Computed values

According to r2SCAN+rVV10, tetragonal LiGaSiSe4(100) surface (space group I-4) has an IP of 5.90 eV.
At the r2SCAN+rVV10 level, tetragonal Sr3Sn2O5S2(001) surface (space group I4/mmm) shows an IP of 6.02 eV.
At the r2SCAN+rVV10 level, monoclinic ScSbS3(001) surface (space group P21/m) shows an IP of 5.78 eV.
According to r2SCAN+rVV10, cubic SrThAs2(100) surface (space group Fd-3m) has an IP of 4.07 eV.